* Bi₂TeF₄ in Cm, #8: r2SCAN+D4 crystal density 7.71 g/cm^3
* La₃RhO₇ in Cmcm, #63: r²SCAN crystal density 6.64 g/cm^3, energy above the convex hull of competing phases 23 meV/atom, cohesive energy per atom 6.19 eV atom⁻¹
* CdTa₂₇WSi₈N₄₀ in P3m1, #156: r²SCAN crystal density 11.75 g/cm^3, energy above the convex hull of competing phases 58 meV/atom, cohesive energy per atom 7.12 eV atom⁻¹, total DOS at the Fermi energy 0.05 per eV per atom
* Mg₂Al₂Si₆C₇O₃ in P-3m1, #164: r2SCAN+rVV10 crystal density 3.26 g/cm^3, energy above the convex hull of competing phases 31 meV/atom, cohesive energy per atom 6.21 eV atom⁻¹